DFT results

With DFT (r2SCAN), we obtain for a (110)-oriented MoMnAs surface [F4̄3m] (7.9 Å thick) a calculated band gap of 0.0 eV.